Calculated properties

| compound | space group | functional | energy of formation [eV/atom] |
|---|---|---|---|
| TaRuFe2 | P4/mmm | MS1 | -0.1 |